First-principles data

Task: estimate the HSE06 hybrid DFT result for B on C's site next to N on C's site in 3C-SiC [F-43m] (3C polytype, charge +1, spin 1/2, about Cs symmetry, nucleus: Si with 3 C at 1.89 Å and 1 B at 1.94 Å, 1.94 Å from the atom with the most spin) (remark: the isotropic part lacks core polarization).
Answer: principal ²⁹Si hyperfine value (smallest in size) 20.1 MHz, principal ²⁹Si hyperfine value (middle in size) 20.3 MHz and principal ²⁹Si hyperfine value (largest in size) 21.7 MHz

Q: What does ωB97X-D3(BJ) give for the gas-phase protolysis RuCp2 + HBr → RuCpBr + CpH?
A: The activation entropy at 298 K and 1 bar (from separated reactants, singlet path) is -125.4 J/(mol K) and the zero-point contribution to the activation enthalpy (from separated reactants, singlet path) is 9.1 kJ/mol.

Task: estimate the LAK on r2SCAN geometries result for an O atom (neighbours Zn at 1.87 Å (which has 4 O), Zn at 1.93 Å (4 O), Zn at 1.93 Å (4 O), In at 2.29 Å (4 O); 2.53 Å from the defect) at an O vacancy with one H 2.8 Å away (charge -1; as H on metal; the missing O was bonded to 1 In, 1 Ga and 2 Zn; the metals nearest to the vacant site are Ga at 1.5 Å, In at 1.8 Å, Zn at 2.7 Å, Zn at 2.9 Å and Zn at 3.0 Å) in amorphous mixed oxide of indium, gallium and zinc in the atomic proportions 3:1:2 (remark: such values missed their lab check; a learned potential made the glass; it may ionize in a larger cell; metals trap two of the electrons, and in HSE06 such forms are almost never as stable as charge +1).
Answer: quadrupole coupling C_Q of ¹⁷O 1.69 MHz and field-gradient asymmetry η 0.49

Q: What does r2SCAN meta-GGA give for V_Si migration in IrSi [Pnma] (self-diffusion, axes b < a < c)?
A: The relaxation volume (in the lowest state) is -4.6 Å³ and the relaxation volume (at the transition state) is -3.1 Å³.

Q: What does HSE06-D3(BJ)//r2SCAN+rVV10 give for the ligand transfer F* + SiHCl(CH3)2 → Cl* + SiHF(CH3)2, which hands Cl to a top In atom (originally bonded to 6 F) on InF3(01-12) slab (1.17 nm² cell) (remark: not checked against measurements)?
A: The energy of the most strongly bound state found (relative to the separated reactants) is -1.26 eV and the reaction energy (from the most strongly bound state found to the separated products) is 0.52 eV.

Q: What does r2SCAN on HSE06 geometries give for a defect pair of a chlorine atom occupying an oxygen lattice site and an aluminum atom occupying a zirconium lattice site in monoclinic ZrO2 [P21/c] (charge -1, spin 1/2, on the O site with 3 Zr at a mean 2.09 Å, about C1 symmetry, nucleus: O with 4 Zr at 2.12 to 2.30 Å, 2.12 Å from the atom with the most spin)?
A: The quadrupole coupling eQVzz/h of ¹⁷O is 0.29 MHz and the net spin on the atom (in its Voronoi cell) is 0.068 electrons.

Task: estimate the r2SCAN-D4/SMD//B3LYP-D4 result for aqueous-phase Ge–O hydrolysis of Ge(OH)3-OSiH3, a cluster mimicking the oxide on SiGe, with H3O⁺ as the acid (4 further explicit waters, etchant at 1 mol/L, associative path) (remark: this method missed its lab check; probably too high, as the hydronium must stay beside the bond).
Answer: Gibbs energy of the reactant complex relative to the separated reactants (25 °C) 18.1 kJ/mol, Gibbs energy of the first transition state relative to the separated reactants (Ge-O forms, 25 °C) 37.5 kJ/mol, Gibbs energy of the first intermediate relative to the separated reactants (adduct, 25 °C) 31.1 kJ/mol, Gibbs energy of the second transition state relative to the separated reactants (H transfer, 25 °C) 40.2 kJ/mol, Gibbs energy of the second intermediate relative to the separated reactants (adduct, 25 °C) 37.5 kJ/mol and Gibbs energy of the third intermediate relative to the separated reactants (adduct, 25 °C) 44.1 kJ/mol

Task: estimate the r2SCAN+rVV10 result for a neutral Sb atom on N's site in clean AlN(0001)-(2×2) surface with Al adatoms (1.00 nm² cell) (remark: this method missed its lab check; includes a rearrangement of the surface).
Answer: segregation energy from the sixth atomic layer to the second atomic layer (negative if favourable) -8.15 eV and segregation energy from the sixth atomic layer to the fourth atomic layer (negative if favourable) -1.12 eV